Calculated properties

trigonal SnPbGe2 [P3m1, No. 156]
functional: mTASK
electronic density of states near the Fermi level (within about 0.4 eV): 0.061 states/eV per atom

Cd3PbS4 [Pm-3m]
functional: BLYP
electronic density of states near the Fermi level (within about 0.4 eV): 0.140 states/eV per atom
polycrystalline shear modulus in the Voigt-Reuss-Hill approximation: 26.70 GPa
Young's modulus (Voigt–Reuss–Hill average): 68.73 GPa
Poisson's ratio (Voigt–Reuss–Hill average): 0.287
longitudinal sound speed in the polycrystalline material: 3.909 km s⁻¹
transverse sound velocity vt of the polycrystalline aggregate: 2.135 km s⁻¹

monoclinic Sc3Te2S2 [C2/m, No. 12]
functional: DFT (PBEsol)
electronic density of states near the Fermi level (within about 0.4 eV): 0.321 states/eV per atom

BaSr2ZrAl2O9 [P-3m1], +0.5% biaxial strain in the (0001) plane
functional: DFT-LDA
electronic density of states near the Fermi level (within about 0.4 eV): 0.634 states/eV per atom

hexagonal BaCu [P63/mmc, No. 194]
functional: HSE06 hybrid DFT
electronic density of states near the Fermi level (within about 0.4 eV): 0.624 states/eV per atom

Nb6RhPt [Pm-3]
functional: r2SCAN meta-GGA
electronic density of states near the Fermi level (within about 0.4 eV): 0.955 states/eV per atom
polycrystalline shear modulus in the Voigt-Reuss-Hill approximation: 91.16 GPa
Young's modulus (Voigt–Reuss–Hill average): 239.7 GPa
maximum phonon frequency at Γ (simulation cell): 271.5 cm⁻¹
mixing energy relative to Nb3Pt and Nb3Rh in the Pm-3n structure: -3.809 meV/atom
Poisson's ratio (Voigt–Reuss–Hill average): 0.315

tetragonal HfFePt2 [P4/mmm, No. 123]
functional: HISS
electronic density of states near the Fermi level (within about 0.4 eV): 0.315 states/eV per atom
spin polarisation of the electronic states near the Fermi level: 8.76 %
highest spin magnetic moment among all atomic sites: 3.288 μB

NbWMo2Si8 [Pmmm]
functional: DFT (PBEsol)
electronic density of states near the Fermi level (within about 0.4 eV): 0.227 states/eV per atom
polycrystalline shear modulus in the Voigt-Reuss-Hill approximation: 169.5 GPa
Young's modulus (Voigt–Reuss–Hill average): 401.7 GPa
Poisson's ratio (Voigt–Reuss–Hill average): 0.185
longitudinal sound speed in the polycrystalline material: 7.876 km s⁻¹
transverse sound velocity vt of the polycrystalline aggregate: 4.898 km s⁻¹

monoclinic Ga2Al3O8 [C2/m, No. 12], +2% biaxial strain in the (010) plane
functional: TASK
electronic density of states near the Fermi level (within about 0.4 eV): 0.414 states/eV per atom

orthorhombic ZrTi3N2 [Amm2, No. 38]
functional: vdW-DF
electronic density of states near the Fermi level (within about 0.4 eV): 0.586 states/eV per atom
mixing energy relative to Zr2N and Ti2N in the Pnnm structure: 32.88 meV/atom

tetragonal La6Zn4AlGa [I4/mmm, No. 139]
functional: HISS
electronic density of states near the Fermi level (within about 0.4 eV): 0.746 states/eV per atom

orthorhombic Hf6Nb2VIn3 [Cmmm, No. 65]
functional: AM05
electronic density of states near the Fermi level (within about 0.4 eV): 0.990 states/eV per atom
spin polarisation of the electronic states near the Fermi level: -9.27 %

orthorhombic Rh3Pd3Zn3InGa2 [Cmm2, No. 35], at 4 GPa
functional: DFT (PBEsol)
electronic density of states near the Fermi level (within about 0.4 eV): 0.336 states/eV per atom

Sc2ZrTiIn2 [P-3m1]
functional: DFT (PBEsol)
electronic density of states near the Fermi level (within about 0.4 eV): 1.056 states/eV per atom
spin polarisation of the electronic states near the Fermi level: 7.78 %
maximum phonon frequency at Γ (simulation cell): 234.1 cm⁻¹
highest spin magnetic moment among all atomic sites: 1.257 μB
mixing energy relative to ScZrIn and ScTiIn in the P63/mmc structure: -1.887 meV/atom

orthorhombic NbPd3 [Fmmm, No. 69]
functional: HSEsol
electronic density of states near the Fermi level (within about 0.4 eV): 0.338 states/eV per atom

monoclinic Mg2AgZn2Hg [C2/m, No. 12]
functional: DFT (PBEsol)
electronic density of states near the Fermi level (within about 0.4 eV): 0.271 states/eV per atom
polycrystalline shear modulus in the Voigt-Reuss-Hill approximation: 35.60 GPa
Young's modulus (Voigt–Reuss–Hill average): 92.34 GPa
maximum phonon frequency at Γ (simulation cell): 257.8 cm⁻¹
Poisson's ratio (Voigt–Reuss–Hill average): 0.297
longitudinal sound speed in the polycrystalline material: 4.044 km s⁻¹

Mg3Cd2 [C2/m]
functional: SCAN
electronic density of states near the Fermi level (within about 0.4 eV): 0.310 states/eV per atom

orthorhombic Au2Ag2In3Sn5 [Fmm2, No. 42]
functional: HSE06 hybrid DFT
electronic density of states near the Fermi level (within about 0.4 eV): 0.336 states/eV per atom
mixing energy relative to AuAgIn4 and AuAgSn4 in the P4/mmm structure: -7.984 meV/atom

BaPt4O8 [R-3m]
functional: r²SCAN-L
remark: doubtful: a missing or small moment may come from starting with too little spin, or none
electronic density of states near the Fermi level (within about 0.4 eV): 0.652 states/eV per atom

Pt3Sn4 [C2/m]
functional: HSE06 hybrid DFT
electronic density of states near the Fermi level (within about 0.4 eV): 0.280 states/eV per atom

orthorhombic MnIr [Pmma, No. 51]
functional: HSE06 hybrid DFT
remark: doubtful: it relaxed to a cell whose proportions differ from the given one's by over 8%
electronic density of states near the Fermi level (within about 0.4 eV): 0.663 states/eV per atom
highest spin magnetic moment among all atomic sites: 4.176 μB

trigonal Hf4ZrS9Te [P3m1, No. 156]
functional: HSE03
electronic density of states near the Fermi level (within about 0.4 eV): 0.162 states/eV per atom

beta-AgMgSb [P4/nmm, No. 129]
functional: WC
electronic density of states near the Fermi level (within about 0.4 eV): 0.350 states/eV per atom

tetragonal Hf4IrAg [P4/mmm, No. 123]
functional: DFT (PBEsol)
electronic density of states near the Fermi level (within about 0.4 eV): 0.588 states/eV per atom
maximum phonon frequency at Γ (simulation cell): 176.8 cm⁻¹